First-principles data

HSE06 run on Sr4NbSb3O14 (Cm, no. 8), +2% (001) biaxial strain finished: calculated band-gap energy = 2.02 eV
GW (G0W0@PBE) run on HfSnO4 (P-4m2), at 12 GPa finished: calculated band-gap energy = 3.48 eV